[r²SCAN] Sr3CdPdO6 (space group R-3c): m* of holes parallel to the (001) plane = 4.2 mₑ, effective hole mass along the crystallographic c axis = 1.2 mₑ
[r2SCAN+U] TiTa2O6 (space group C2/m): hole effective mass along b = 0.67 mₑ, hole eff. mass (2° from [101]) = 0.90 mₑ, hole eff. mass (11° from [10−1]) = 7.0 mₑ
[r2SCAN+U] Ca2FeGaO5 (space group Pnma): m_h* (∥ a) = 0.43 mₑ, effective hole mass along the crystallographic c axis = 0.60 mₑ
[r2SCAN+U+rVV10] rubidium tetrachloromanganate(II) (space group I4/mmm): m* of holes parallel to the (001) plane = 6.3 mₑ, effective hole mass along the crystallographic c axis = 4.1 mₑ
[r²SCAN] α-NaNH2 (space group Fddd): hole effective mass along b = 1.1 mₑ, effective hole mass along the crystallographic c axis = 4.2 mₑ, m_h* (∥ a) = 12 mₑ
[r2SCAN+U] RbUCl6 (space group R-3m): m* of holes parallel to the (001) plane = 35 mₑ
[r2SCAN+U] CaCuCo2F8 (space group Cmmm): hole effective mass along b = 2.7 mₑ
[r²SCAN] LiTiF5 (space group Immm): effective hole mass along the crystallographic c axis = 3.0 mₑ, hole effective mass along b = 3.6 mₑ, m_h* (∥ a) = 11 mₑ
[r2SCAN+rVV10] Sn2SBrCl (space group P2/c): hole effective mass along a* = 0.16 mₑ, hole effective mass along b = 0.47 mₑ, effective hole mass along the crystallographic c axis = 0.90 mₑ
[r2SCAN+rVV10] FrTlTe2 (space group I4/mcm): m* of holes parallel to the (001) plane = 0.89 mₑ, effective hole mass along the crystallographic c axis = 0.88 mₑ
[r²SCAN] SmRhO3 (space group Pnma): hole effective mass along b = 1.4 mₑ, m_h* (∥ a) = 2.9 mₑ, effective hole mass along the crystallographic c axis = 3.7 mₑ
[r2SCAN+U+rVV10] CsBiMn2Br8 (space group R32): m* of holes parallel to the (001) plane = 4.3 mₑ
[r2SCAN+U] Sr2VO(AsO4)2 (space group Cc): hole eff. mass (3° from [10−1]) = 4.1 mₑ
[r²SCAN] Na2Pu2O7 (space group C2/m): effective hole mass along the crystallographic c axis = 1.9 mₑ, hole effective mass along b = 3.9 mₑ
[r2SCAN+rVV10] Cs4BeBi2 (space group R-3m): m* of holes parallel to the (001) plane = 1.9 mₑ, effective hole mass along the crystallographic c axis = 1.5 mₑ
[r2SCAN+rVV10] K3Ho2ErSe6 (space group C2/m): m_h* (∥ a) = 0.49 mₑ, hole effective mass along b = 0.49 mₑ, out-of-plane hole effective mass (⊥ ab) = 3.0 mₑ
[r2SCAN+rVV10] C14H8Br2N2O2Re (space group P-1): m_h at 25° to the (100) plane normal = 11 mₑ, m*_h (∥ [1−1−1]) = 18 mₑ
[r2SCAN+rVV10] MeCN (space group Cmc2_1): effective hole mass along the crystallographic c axis = 1.4 mₑ, m_h* (∥ a) = 2.8 mₑ, hole effective mass along b = 4.4 mₑ
[r²SCAN] Li2(BH4)(NH2) (space group R-3): m* of holes parallel to the (001) plane = 19 mₑ
[r²SCAN] Ruddlesden–Popper gadolinium titanium oxysulfide: m* of holes parallel to the (001) plane = 0.54 mₑ
[r²SCAN] Na3VOS3 (space group Pnma): hole effective mass along b = 3.0 mₑ, effective hole mass along the crystallographic c axis = 5.5 mₑ, m_h* (∥ a) = 7.1 mₑ
[r2SCAN+rVV10] AgPdSbSe3 (space group P212121): m_h* (∥ a) = 0.61 mₑ, effective hole mass along the crystallographic c axis = 1.1 mₑ, hole effective mass along b = 1.9 mₑ
[r²SCAN] La5As2O10Cl (space group C2/m): effective hole mass along a direction tilted 2° from the c axis = 3.4 mₑ, hole effective mass along b = 8.3 mₑ, m_h at 2° to the (100) plane normal = 13 mₑ
[r²SCAN] Cs2CaPu3O12 (space group P-1): hole effective mass m_h* at 22° from the b* axis = 6.1 mₑ, hole eff. mass (2° from [10−1]) = 20 mₑ
[r²SCAN] copper(I) vanadate (space group I-42m): m* of holes parallel to the (001) plane = 2.6 mₑ, effective hole mass along the crystallographic c axis = 2.2 mₑ
[r2SCAN+rVV10] ZnInGaTe2Se2 (space group P1): effective hole mass along a direction tilted 19° from the c axis = 0.25 mₑ, hole mass 16° off the a-axis = 1.3 mₑ, hole effective mass m_h* at 18° from the b* axis = 5.1 mₑ
[r²SCAN] SrHf4N6 (space group Cmcm): m_h* (∥ a) = 0.54 mₑ, hole effective mass along b = 3.4 mₑ, effective hole mass along the crystallographic c axis = 13 mₑ
[r2SCAN+rVV10] Tl3Tm2ScTe6 (space group C2/m): out-of-plane hole effective mass (⊥ ab) = 0.14 mₑ, m_h* (∥ a) = 0.28 mₑ, hole effective mass along b = 0.28 mₑ
[r2SCAN+rVV10] C18H15N3O4 (space group P-1): hole eff. mass (17° from [1−1−1]) = 3.0 mₑ, hole eff. mass (22° from [11−1]) = 10 mₑ
[r2SCAN+rVV10] BaCa2P2 (space group P-3m1): m* of holes parallel to the (001) plane = 1.7 mₑ, effective hole mass along the crystallographic c axis = 3.0 mₑ
[r2SCAN+rVV10] DBTTF (space group P-1): hole eff. mass (10° from [1−1−1]) = 3.0 mₑ, hole eff. mass (9° from [1−11]) = 11 mₑ
[r2SCAN+rVV10] BaN (space group C2/m): hole effective mass along b = 2.7 mₑ, m_h* (∥ a) = 3.0 mₑ, effective hole mass along the crystallographic c axis = 7.4 mₑ